DFT results

When orthorhombic Al5P3Se3 (space group Pmm2, orthorhombic) is calculated with DFT-PBEsol (remark: doubtful), the average ε_∞ is 7.352, the mean phonon thermal conductivity κ_ph at a temperature of 300 K is 10.69 W/(m K), the directionally averaged lattice thermal conductivity at 300 K without isotope scattering is 11.21 W/(m K) and the polarization-averaged long-wavelength refractive index is 2.712.

We ran DFT-PBEsol on CdBeSSe (space group Pmn21) and found that its average ε_∞ is 6.327 and its polarization-averaged long-wavelength refractive index is 2.515.

We ran EV93 on tetragonal AgGaI4 (space group I-4, tetragonal) (at 3 GPa) and found that its average ε_∞ is 4.804, its polarization-averaged long-wavelength refractive index is 2.192 and its birefringence Δn (n_e − n_o) is 0.027.

We ran DFT-r2SCAN on monoclinic K2Y2Se3S (space group Cm, monoclinic) and found that its average ε_∞ is 4.745 and its polarization-averaged long-wavelength refractive index is 2.178.

When triclinic Bi2In2S5O (space group P1, triclinic) is calculated with r2SCAN+D3(BJ), the average ε_∞ is 8.897 and the polarization-averaged long-wavelength refractive index is 2.983.

We ran r2SCAN+D4 on orthorhombic K4Na2Li2Te3Se (space group Fmm2, orthorhombic) and found that its average ε_∞ is 3.885 and its polarization-averaged long-wavelength refractive index is 1.971.

When orthorhombic CaMgH2N2 (space group Pnnm, orthorhombic) is calculated with SOGGA, the average ε_∞ is 5.127 and the polarization-averaged long-wavelength refractive index is 2.264.

We ran PBEsol+D3(BJ) on Na6OS2 (space group P-3m1) and found that its average ε_∞ is 3.979, its polarization-averaged long-wavelength refractive index is 1.995 and its birefringence Δn (n_e − n_o) is 0.011.

We ran r2SCAN+D3(BJ)-ATM on monoclinic BaSr2CaSe2S2 (space group P2/m, monoclinic) and found that its average ε_∞ is 4.644 and its polarization-averaged long-wavelength refractive index is 2.155.

We ran DFT-PBEsol on monoclinic CsLi2Cl2I (space group P2_1/m, monoclinic) and found that its average ε_∞ is 2.771 and its polarization-averaged long-wavelength refractive index is 1.665.

We ran r2SCAN+D3(BJ) on orthorhombic Ta2O5 (ditantalum pentoxide) (space group Pmmn, orthorhombic) (+4.5% biaxial strain in the (001) plane) and found that its average ε_∞ is 4.958 and its polarization-averaged long-wavelength refractive index is 2.227. Experiment gives unstrained Ta2O5 (phase not stated) an electronic permittivity of 4.84 (refractive index squared) and a refractive index of 2.28 (at 400 nm).

When orthorhombic FrAuS (space group Cmcm, orthorhombic) is calculated with DFT-PBEsol (remark: doubtful), the average ε_∞ is 4.992 and the polarization-averaged long-wavelength refractive index is 2.234.

When monoclinic CsRbOsO2F4 (space group Cm, monoclinic) (-1.5% biaxial strain in the (001) plane) is calculated with DFT-PBEsol (remark: doubtful), the average ε_∞ is 2.737 and the polarization-averaged long-wavelength refractive index is 1.654.

We ran SG4 on monoclinic SrTeF6 (space group C2/m, monoclinic) and found that its average ε_∞ is 2.121 and its polarization-averaged long-wavelength refractive index is 1.456.

We ran DFT-PBEsol on orthorhombic Ca2Y2AgAuTe6 (space group Amm2, orthorhombic) (+2% biaxial strain in the (001) plane, other dimensions held) (remark: doubtful) and found that its average ε_∞ is 10.87 and its polarization-averaged long-wavelength refractive index is 3.296.

When monoclinic CaCdAl8O14 (space group C2, monoclinic) is calculated with DFT-r2SCAN, the average ε_∞ is 2.777 and the polarization-averaged long-wavelength refractive index is 1.666.

We ran DFT (LDA) on anatase-type TaNO (+1.5% biaxial strain in the (001) plane) and found that its average ε_∞ is 7.801, its polarization-averaged long-wavelength refractive index is 2.793 and its birefringence Δn (n_e − n_o) is -0.160.

When monoclinic NaLaTi2O6 (sodium lanthanum titanate) (space group C2/m, monoclinic) is calculated with DFT-PBEsol, the average ε_∞ is 3.737 and the polarization-averaged long-wavelength refractive index is 1.933.

We ran r2SCAN+D3(BJ) on hexagonal Zn4InGaO7 (space group P6_3/mmc, hexagonal) (-1.2% biaxial strain in the (11-20) plane) and found that its average ε_∞ is 4.130 and its polarization-averaged long-wavelength refractive index is 2.032.

When CaBi2TiO6 (space group R3) is calculated with DFT-PBEsol, the average ε_∞ is 6.301, the polarization-averaged long-wavelength refractive index is 2.510 and the birefringence Δn (n_e − n_o) is -0.149.

When Li2CdTiO4 (space group I-4) is calculated with DFT-r2SCAN, the average ε_∞ is 3.527, the polarization-averaged long-wavelength refractive index is 1.878 and the birefringence Δn (n_e − n_o) is 0.070.

We ran r2SCAN+D3(BJ)-ATM on orthorhombic Cs2SeS2 (space group Cmc2_1, orthorhombic) and found that its average ε_∞ is 3.982 and its polarization-averaged long-wavelength refractive index is 1.996.

We ran DFT-r2SCAN on orthorhombic K2TlI3 (space group Immm, orthorhombic) and found that its average ε_∞ is 3.428 and its polarization-averaged long-wavelength refractive index is 1.852.

When delafossite silver aluminium oxide (space group R-3m, rhombohedral) is calculated with DFT-PBEsol, the average ε_∞ is 6.021 and the polarization-averaged long-wavelength refractive index is 2.454.

We ran DFT-PBEsol on Ca2In4SO7 (space group R3m) and found that its average ε_∞ is 4.570 and its polarization-averaged long-wavelength refractive index is 2.138.

When orthorhombic Au2SiSe3 (space group Cmc2_1, orthorhombic) is calculated with DFT-PBEsol (remark: doubtful), the average ε_∞ is 8.263 and the polarization-averaged long-wavelength refractive index is 2.875.

We ran r2SCAN+D3(BJ)-ATM on KZrAsO5 (space group C2/c) and found that its average ε_∞ is 3.376 and its polarization-averaged long-wavelength refractive index is 1.837.

When Ca2SrHf2O7 (space group I4/mmm) is calculated with HLE16, the average ε_∞ is 3.796, the polarization-averaged long-wavelength refractive index is 1.948 and the birefringence Δn (n_e − n_o) is 0.065.

When GaBP2 (space group R3m) is calculated with DFT-PBEsol (remark: doubtful), the average ε_∞ is 10.67 and the polarization-averaged long-wavelength refractive index is 3.267.

We ran r2SCAN+D3(BJ) on Ra2AsPH2 (space group Pm) (remark: doubtful) and found that its average ε_∞ is 5.783 and its polarization-averaged long-wavelength refractive index is 2.405.

When monoclinic Au3AlRh2S6 (space group C2/m, monoclinic) is calculated with DFT-r2SCAN, the average ε_∞ is 10.22 and the polarization-averaged long-wavelength refractive index is 3.197.

We ran DFT-r2SCAN on scheelite lutetium vanadate and found that its average ε_∞ is 4.844, its polarization-averaged long-wavelength refractive index is 2.201 and its birefringence Δn (n_e − n_o) is -0.116.